DFT results

compound & space group & case & theory & result \\
\hline
Ga2SiO5 & C2/c & (001) surface & r2SCAN & valence band maximum below the vacuum level 8.0 eV \\
MgIr & Pm-3m, No. 221 & - & r2SCAN+rVV10 & net magnetization 0.0 μB per atom \\
TaNbS4 & P-6m2 & (0001) surface, slab: large & BEEF-vdW, on RPBE's structures & ΔE_ads of H* (DFT, BEEF-vdW) 0.01 eV \\
Hf3NbSi6As2 & P-1 & - & r2SCAN & net magnetization 0.0 μB per atom \\
ScMo2N4 & P63/mmc & (0001) surface & r2SCAN & surface energy γ 0.8 J/m^2 \\
double perovskite La2MgSnO6 & - & - & r2SCAN+U & ΔEf -3.2 eV per atom \\
YCu4Be & P-6m2, No. 187 & - & r2SCAN & V/N 14 A^3/atom \\
YCuMg3S5 & C2/m, No. 12 & - & r2SCAN & ΔEf -1.6 eV per atom \\
RbMgP & P4/nmm, No. 129 & - & HSE06 & calculated smallest direct gap 2.36 eV; calculated band gap including spin-orbit coupling 2.26 eV \\
Sc2Co3Ga (02-21) surface & R-3m, No. 166 & - & r2SCAN & E_vac − EF 3.8 eV \\
BaPbSi3O9 & P-6c2, No. 188 & - & HSE06 & calculated E_gap 4.2 eV \\
W3Ni4Pt2 & Cmcm, No. 63 & - & r2SCAN & crystallographic density Dx 16.41 g/cc; energy relative to competing phases 26 meV atom⁻¹; cohesive energy 6.14 eV per atom; electronic DOS g(EF) 0.43 per eV per atom \\